crystal; case; functional; remark; result
a 6-layer stack of MoS2 in AbA BcB CaC BcB AbA BcB stacking; sites lettered from the bottom, anions in capitals; rev-vdW-DF2; not checked against measurements; "interplanar spacing across the van der Waals gap between layers 1 and 2 from the bottom 3.015 Å; interplanar spacing across the van der Waals gap between layers 2 and 3 from the bottom 3.014 Å; interplanar spacing across the van der Waals gap between layers 3 and 4 from the bottom 3.014 Å; interplanar spacing across the van der Waals gap between layers 4 and 5 from the bottom 3.015 Å; interplanar spacing across the van der Waals gap between layers 5 and 6 from the bottom 3.017 Å"
6-layer WS2 slab with layer sequence AbA, CaC, BcB, CaC, AbA, BcB, listed from the bottom; sites lettered from the bottom, anions in capitals; LDA; not checked against measurements; "interplanar spacing across the van der Waals gap between layers 1 and 2 from the bottom 2.934 Å; interplanar spacing across the van der Waals gap between layers 2 and 3 from the bottom 2.943 Å; interplanar spacing across the van der Waals gap between layers 3 and 4 from the bottom 2.944 Å; interplanar spacing across the van der Waals gap between layers 4 and 5 from the bottom 2.941 Å; interplanar spacing across the van der Waals gap between layers 5 and 6 from the bottom 2.934 Å"
4-layer GaSe slab in the AbbA/BccB/CbbC/BccB stacking order; sites lettered from the bottom, anions in capitals; r2SCAN+rVV10; -; "interplanar spacing across the van der Waals gap between layers 1 and 2 from the bottom 3.306 Å; interplanar spacing across the van der Waals gap between layers 2 and 3 from the bottom 3.324 Å; interplanar spacing across the van der Waals gap between layers 3 and 4 from the bottom 3.322 Å"
WSe2 multilayer (6 layers, AbA/BcB/AbA/BcB/CaC/AbA stacking, bottom to top); sites lettered from the bottom, anions in capitals; LDA; not checked against measurements; "interplanar spacing across the van der Waals gap between layers 1 and 2 from the bottom 3.076 Å; interplanar spacing across the van der Waals gap between layers 2 and 3 from the bottom 3.086 Å; interplanar spacing across the van der Waals gap between layers 3 and 4 from the bottom 3.088 Å; interplanar spacing across the van der Waals gap between layers 4 and 5 from the bottom 3.085 Å; interplanar spacing across the van der Waals gap between layers 5 and 6 from the bottom 3.077 Å"